Calculated properties

Q: What does r2SCAN+rVV10 give for Mn substituting for Ta in TaIrSi [Pnma] (1 in 8)?
A: The density of electronic states g(E) within roughly 0.4 eV on either side of the Fermi level is 0.358 states/eV per atom, the DOS spin polarization near E_F is 8.46 %, the total spin moment m_s of the cell is 3.23 Bohr magnetons and the max. atomic spin moment m_s is 3.790 Bohr magnetons.

Q: What does HSE12 give for Ca₄GaP [P4/mmm, #123]?
A: The density of electronic states g(E) within roughly 0.4 eV on either side of the Fermi level is 0.251 states/eV per atom, the arithmetic mean of the Voigt and Reuss shear moduli is 23.34 GPa, the E_VRH is 57.51 GPa, the elastic stiffness constant C11 is 67.14 GPa, the elastic stiffness constant C12 is 32.53 GPa and the elastic stiffness constant C13 is 9.86 GPa.